| formula | symmetry | system | theory | remark | result |
|---|---|---|---|---|---|
| CH3NC(CH3)O(ads) → CH3C(O)NCH2(ads) + H(ads) on the Co(0001) surface | - | - | RPBE//rev-vdW-DF2 | not checked against measurements | reaction energy with each species adsorbed separately 0.21 eV |
| 4H-SiC | P63mc | Al on Si's site next to Al on Si's site, 4H polytype, charge -1, spin 1/2, on the hexagonal site of Si and the hexagonal site of Si, about Cs symmetry, nucleus: Si with 4 C at 1.83 to 1.90 Å, 1.83 Å from the atom with the most spin, mean of 2 alike | HSE06 hybrid DFT | - | Voronoi spin population of the atom 0.000 electrons; site-projected net spin of s character (PAW sphere) -0.002 electrons; Np↑ − Np↓ in the atom's PAW sphere -0.006 electrons; d contribution to the site's PAW-sphere spin magnetisation 0.006 electrons |
| a bilayer of α-In2Se3-type Ga2Te3 (fourfold side up) on α-In2Se3-type Ga2Te3 (fourfold side down) in AbBcA CaBbC stacking | - | sites lettered from the bottom, anions in capitals | rev-vdW-DF2 with spin-orbit coupling | not checked against measurements; rough, as the gap is nearly or fully closed; a layer's own planes slip at some shifts, so it may keep its form only by symmetry; a negative gap means that bands overlap | calculated band gap Eg -0.1 eV |
| amorphous gallium-zinc oxide (1:5 Ga:Zn) | - | Zn atom (bonded to 4 O; 3.10 Å from the defect) at interstitial H (charge -1; as a hydroxyl; nearest metals Ga at 2.4 Å, Zn at 2.4 Å, Zn at 2.8 Å, Zn at 3.0 Å and Zn at 3.1 Å) | r2SCAN meta-GGA | such values missed their lab check; a learned potential made the glass; metals trap two of the electrons, and in HSE06 such forms are almost never as stable as charge +1; includes a lasting rearrangement of the glass | ⁶⁷Zn NMR quadrupolar coupling parameter C_Q -21.4 MHz; asymmetry parameter η of the electric field gradient tensor 0.61 |
| wurtzite gallium nitride | - | Ca–Mg defect pair (Ca_Ga–Mg_Ga), charge-state-specific ground-state geometry | HSE06 hybrid DFT | not checked against measurements | variation in defect formation energy with Fermi level at the top of the valence band, charge state -1, isotropic volume change of -1.5% 262 meV; variation in defect formation energy with Fermi level at the top of the valence band, charge state -1, isotropic volume change of +1.5% -260 meV; change in defect formation energy at -2% biaxial strain in the (001) plane for charge state -1, with the Fermi level at the VBM 560 meV; change in defect formation energy at +2% biaxial strain in the (001) plane for charge state -1, with the Fermi level at the VBM -768 meV; change in defect formation energy at -1% strain under uniaxial stress along [100] for charge state -1, most favorable orientation, Fermi level at the VBM 58 meV; change in defect formation energy at +1% strain under uniaxial stress along [100] for charge state -1, most favorable orientation, Fermi level at the VBM -145 meV |
| Ge(111), H-capped at every top Ge atom, with Br in place of 2.4 H per nm² | - | surface unit cell of 1.25 nm² | r2SCAN+rVV10 | from a provisional projection | initial-state average ICOHP of the back bonds to Ge left unbroken, for surface Ge that gains 1 added Br neighbors -5.29 eV; mean ICOHP of the intact Ge–Ge back bonds after modification, for surface Ge bonded to 1 added Br -5.27 eV |
| monoclinic HfO2 | P21/c | Ti on Hf's site next to interstitial N, net spin 1 μB at charge -2 and 0 μB at charge -3, in a metastable form at charge -2 | HISS + one-dimensional multiphonon theory with HSE06 coupling | one charge is never the lowest (negative U); the same atoms are lower as another defect; such values missed their lab check badly, and real capture can be far faster | direct multiphonon electron capture cross-section at 300 K, charge state -2 8.3e-24 cm² |
| bare TiN(100) | - | ordered monolayer of the thiol C6H5F9S (R-SH → RS* + ½ H2, R = 1H,1H,2H,2H-perfluorohexyl), 2.8 molecules per nm², 1 per cell | rev-vdW-DF2 | not checked against measurements | grafting energy per molecule from the vapour onto the ungrafted surface (favourable when negative) -1.61 eV; area-normalised energy of reaction between the uncoated substrate and the vapour (negative when exothermic) -4.5 eV/nm²; WF of the uncoated surface 3.20 eV |
| Al3Pt2 | P-3m1 | free-standing 1.03 nm diameter [10-10] nanowire, 38 atoms/cell, cell formula Al22Pt16 | r2SCAN meta-GGA | - | g(EF), electronic density of states per atom at the Fermi level 0.270 states/(eV atom) |
| hydroxylated wurtzite ZnO(10-10) (OH_t 3.0 nm⁻², OH_br 3.0 nm⁻², H2O 3.0 nm⁻²) | - | C atom (in C6H18N3Sn; bonded to 3 H and N; one of 6 alike) of the adsorbed product of the step O-H* + Sn(NMe2)4 → O-Sn(NMe2)3* + HNMe2, surface coverage 0.75 nm⁻² | HSE06 ΔSCF on r2SCAN+rVV10 geometries | its lab check passed, but had no case like this; the product may have lower forms | C 1s BE (vs. E_vac of the adsorbate-free surface, one-point calibration to experiment) 290.31 eV |
| near-interface oxygen vacancy in the Al2O3/As-terminated In0.5Ga0.5As(001) stack | - | 1.8 Å into the amorphous Al2O3 from interface 1, the upper (001) face of In0.5Ga0.5As terminated in arsenic, at a site bonded to 4 aluminum atoms | HSE06 hybrid DFT | one site in one model; one charge is only metastable; the glass itself may hold the carrier; this method missed its lab check | thermodynamic transition level ε(0/-2) relative to the valence band maximum of amorphous Al2O3 5.06 eV; EC − Et (0/-2, a-Al2O3) 0.37 eV; Et − Ev (-1/-2), In0.5Ga0.5As 0.90 eV; CTL (-1/-2) depth below the In0.5Ga0.5As CBM -0.38 eV; thermodynamic transition level ε(-1/-2) relative to the valence band maximum of amorphous Al2O3 4.89 eV; EC − Et (-1/-2, a-Al2O3) 0.54 eV |
| intermediate in aqueous HCl cleavage of the Nb-N bond of NbO(OH)2-NHNbO(OH)2, a cluster model of an oxidised Nb nitride surface | - | 3 further explicit waters, etchant at 1 mol/L, its parts already together, a path on which the metal first binds the new group; at this point: with the bond whole and a new group other than water on the metal | B3LYP-D4/C-PCM | - | ∠(new bond, bond to LG) 168 degrees |
| ferroelectric Pca2_1 HfO2(001) film sandwiched between Ti-terminated TiN(111) electrodes under short-circuit conditions | - | 8 cation planes thick, rock-salt TiN strained to fit the film, abrupt single-domain model, polarization counted from cubic fluorite, with 1/2 O removed and 1/2 N added for each outermost cation at its top interface, at the top electrode | spin-polarized r2SCAN+rVV10 on geometries relaxed without spin | the same calculation in r2SCAN+rVV10 missed its lab check; a band edge is near the Fermi level in r2SCAN+rVV10, so carriers may spill into the film; electrons in the film probably pin an interface's barrier; includes any change in the interface's bonding | change in electron Schottky barrier height on polarization reversal (P away from minus toward the electrode) 1.29 eV |
| the reaction AlH2I* → AlHI* + H* on Al-terminated D023-ZrAl3(110) | - | - | rev-vdW-DF2 | this method puts whole depositions too far uphill | reaction energy with each species adsorbed separately 0.20 eV |
| cyclo[C(CH2O)CHCHCHCH](ads) + O(ads) → cyclo[C(CHO)CHCHCHCH](ads) + OH(ads) on Rh(100) | - | - | rev-vdW-DF2 | this method missed its lab check | energy barrier measured from the isolated adsorbed reactants 1.23 eV |
| Hf0.5Zr0.5O2 (monoclinic, P21/c) with an S anion-site fraction of 6.25% | - | zero external stress, random alloy modelled by one Hf16Zr16O60S4 SQS | HSE06 on r2SCAN+rVV10 geometries | not checked against measurements | calculated band gap Eg (counting any defect levels) 3.4 eV |